PaBa2TlO6 (space group C2/m) was studied in r²SCAN shifted to the HSE06 gap, where its onset of direct absorption at 1 per μm equals 4.19 eV, its calculated onset above band gap equals 0.27 eV, its onset of direct absorption at 10 per μm equals 4.43 eV, its direct absorption at 589 nm equals 0.00 per μm and its efficiency of an ideal solar cell 0.5 μm thick by direct absorption equals 0.0 %. Zn5Pd2 (space group P4/mbm) was studied in r²SCAN, where its permittivity at 633 nm (ε1) equals -8.6 and its permittivity at 633 nm (ε2) equals 11. Within r²SCAN+rVV10, Mg2Cs2SbAs (space group P4mm) is found to have a distance to the next valence band of 0.00 eV. Ni5Si3 (space group P6_3/mcm) was studied in r²SCAN, where its states at the Fermi level per eV per atom of its element (Ni 3d) equals 0.39 and its states at the Fermi level per eV per atom of its element (Si 3p) equals 0.26. CrNiMg6O8 (space group P4/mmm) was studied in r²SCAN+U, where its nearest neighbours (Mg–O) equals 2.05 Å, its nearest neighbours (Cr–O) equals 2.06 Å and its nearest neighbours (Ni–O) equals 2.12 Å. Within r²SCAN, Rh6TiZr5 (space group C2/m) is found to have a mean Bader basin volume (Zr) of 13.7 Å³, a mean Bader basin volume (Ti) of 9.4 Å³ and a mean Bader basin volume (Rh) of 22.0 Å³. LuPSe4 (space group P-1) was studied in r²SCAN+rVV10, where its nearest neighbours (P–Se) equals 2.17 Å and its nearest neighbours (Lu–Se) equals 2.78 Å. Within r²SCAN + SOC, Cr2CaSrO8 (space group I-4m2) is found to have a valence spin splitting of 0.00 meV and a conduction spin splitting of 0.00 meV. HgC10N2H8Br2 (space group Cmmm) was studied in r²SCAN+rVV10, where its electrons per atom (filled shells, N 2p) equals 3.6, its band centre from the valence band top (filled shells, N 2p) equals -5.22 eV, its electrons per atom (filled shells, H 1s) equals 0.7, its band centre from the valence band top (filled shells, H 1s) equals -6.37 eV, its electrons per atom (filled shells, Hg 5d) equals 9.9 and its band centre from the valence band top (filled shells, Hg 5d) equals -5.47 eV. Within r²SCAN, CuHf6Te2 (space group P-62m) is found to have a plasma frequency of 2.41 eV, a rms Fermi velocity of 3.36 ×10⁵ m/s, a resistivity times mean free path of 32.3 ×10⁻¹⁶ Ω m², a lowest plasma frequency of 1.18 eV, a highest plasma frequency of 3.82 eV and a resistivity times mean free path along best axis of 13.3 ×10⁻¹⁶ Ω m². Within r²SCAN, TlBe2Zr2 (space group Cmmm) is found to have a plasma frequency of 3.37 eV, a rms Fermi velocity of 3.99 ×10⁵ m/s, a resistivity times mean free path of 18.6 ×10⁻¹⁶ Ω m², a lowest plasma frequency of 2.50 eV, a highest plasma frequency of 4.15 eV and a resistivity times mean free path along best axis of 13.6 ×10⁻¹⁶ Ω m². Within r²SCAN+rVV10, Fr2Cu2TiTe4 (space group C222) is found to have a formation energy of -0.83 eV/atom. VSe2 (space group Fmm2) was studied in r²SCAN+rVV10, where its field gradient Vzz (V) equals -5.49 ×10²¹ V/m², its field gradient's asymmetry (V) equals 0.02, its quadrupole coupling size (V) equals 6.90 MHz, its highest NQR line (V) equals 1.48 MHz, its field gradient Vzz (Se) equals -9.88 ×10²¹ V/m² and its field gradient's asymmetry (Se) equals 0.02. GaCoGe (space group F-43m) was studied in r²SCAN, where its electrons per atom (filled shells, Ge 4s) equals 1.3, its band centre from the Fermi level (filled shells, Ge 4s) equals -8.98 eV, its electrons per atom (filled shells, Ge 4p) equals 2.7 and its band centre from the Fermi level (filled shells, Ge 4p) equals -3.95 eV. AuBaKS2 (space group P2/c) was studied in r²SCAN+rVV10, where its electron mass (along [101]) equals 0.34 m_e, its electron mass (along b) equals 0.65 m_e and its electron mass (at 8° from [10−1]) equals 1.4 m_e. Within r²SCAN+rVV10, PbTl3Cs3Cl8 (space group R-3m) is found to have an electron effective mass of 0.58 m_e.